alpha-cristobalite germania (P4₁2₁2), (001) facet, 9.1 Å slab by SCAN → electron affinity χ 6.24 eV